DFT results

Formula; Space group; System; Theory; Optical transition energy (median) [eV]; Strain energy [meV/atom]; Axial stress under uniaxial loading (tensile positive) [GPa]
zircon-type O4ScV; I41/amd; -2.4% strain applied along the [001] axis; DFT (PBEsol); 6.387; 5.710; -6.516
rhombohedral Nb2Os3Sn2; R3m; ε = -3% along [0001], all other strain components zero; r2SCAN meta-GGA; 2.949; 19.95; -12.19